Calculated properties

Q: What does DFT (PBEsol) give for Ni2Fe3 (P4/mmm, #123) (biaxially strained by +2% in the (001) plane, cell otherwise fixed) (remark: doubtful)?
A: The E_strain is 10.23 meV per atom.

Q: What does PET-OMat-S (machine-learned potential) give for Hf6CN5 (P-3m1, #164) ([1-100] axis strained uniaxially by +1%)?
A: The E_strain is 1.258 meV per atom and the uniaxial stress σ (positive in tension) is 3.389 GPa.

Task: estimate the PET-MAD-S 1.6 (machine-learned potential) result for zinc blende SiGe (under biaxial strain of +1.5% in the (001) plane).
Answer: E_strain 3.903 meV per atom and average in-plane stress (σxx + σyy)/2 (tensile > 0) 1.882 GPa

Q: What does PET-OMat-S (machine-learned potential) give for InGaAlSb3 (P3m1) (+1.5% biaxial strain in the (0001) plane)?
A: The E_strain is 4.055 meV per atom and the average in-plane stress (σxx + σyy)/2 (tensile > 0) is 1.323 GPa.

Q: What does vdW-DF2 give for CsPbI3 (caesium lead iodide) (P4/mbm, #127) (biaxially strained by -4.5% in the (001) plane, cell otherwise fixed)?
A: The E_strain is 30.68 meV per atom and the average in-plane stress (σxx + σyy)/2 (tensile > 0) is -2.396 GPa.

Q: What does PBE+D3 give for AlBNP (P-6m2, #187) (under biaxial strain of +0.75% in the (0001) plane)?
A: The E_strain is 2.866 meV per atom and the average in-plane stress (σxx + σyy)/2 (tensile > 0) is 4.095 GPa.

Q: What does PET-OMat-S (machine-learned potential) give for Mo2TaC3 (P-6m2, #187) ([0001] axis strained uniaxially by +0.8%)?
A: The E_strain is 1.387 meV per atom and the uniaxial stress σ (positive in tension) is 5.073 GPa.

Q: What does DFT (r2SCAN) give for karrooite (magnesium dititanate) (Cmcm, #63) (under biaxial strain of +1% in the (100) plane)?
A: The E_strain is 1.666 meV per atom and the average in-plane stress (σxx + σyy)/2 (tensile > 0) is 2.622 GPa.

Task: estimate the PET-OMat-S+D3(BJ) (machine-learned potential) result for HfSSe (R3m) (-1.2% uniaxial strain along [1-100]).
Answer: E_strain 0.821 meV per atom and uniaxial stress σ (positive in tension) -1.113 GPa

Q: What does DFT (PBE) give for Hf2SrBaO6 (P4/mmm, #123) (under biaxial strain of -1% in the (001) plane)?
A: The E_strain is 3.683 meV per atom and the average in-plane stress (σxx + σyy)/2 (tensile > 0) is -3.908 GPa.

Task: estimate the DFT (r2SCAN) result for pyrochlore indium digermanate (under biaxial strain of -1% in the (110) plane).
Answer: E_strain 2.435 meV per atom and average in-plane stress (σxx + σyy)/2 (tensile > 0) -3.774 GPa

Task: estimate the PET-OMat-S (machine-learned potential) result for klockmannite CuSe (P63/mmc) (+0.8% biaxial strain in the (0001) plane).
Answer: E_strain 1.479 meV per atom and average in-plane stress (σxx + σyy)/2 (tensile > 0) 1.420 GPa